First-principles data

We ran GGA-PBEsol on N solute atom in the [001]-tilt Σ5 (210) symmetric grain boundary of bcc W (A = 0.90 nm² per solute) (remark: the same calculation in r2SCAN missed its lab check) and found that its E_seg,min (from a bulk W interstitial site, negative if bound) is -2.84 eV.